r2SCAN meta-GGA predicts that the Mn-H pair (Mn on Mo's site and interstitial H) in Mo in Im$\bar{3}$m (108-site supercell) (remark: not checked against measurements; the functionals find different magnetic states; this functional magnetizes the host in some of these cells, perhaps spuriously; only an order of magnitude, with no vibrational entropy) has a log10 of the equilibrium pairing constant (the pairs' concentration over the product of the lone atoms', all per host atom, in dilute solution at 100 °C) of 4.3 and a log10 of the equilibrium pairing constant (the pairs' concentration over the product of the lone atoms', all per host atom, in dilute solution at 400 °C) of 2.7.